Calculated properties

r²SCAN+rVV10 predicts that the reaction SnCl4(g) → SnCl3* + Cl* (dissociative adsorption; SnCl3 goes to the Ge atom and Cl to the Si atom) at neighbouring atoms of two dimers in one row (bare Si and bare Ge) on otherwise H-covered Si(001)-2×1 (2.36 nm² cell) has a length of the new Sn-Ge bond in the product of 2.62 Å and a length of the new Cl-Si bond in the product of 2.08 Å.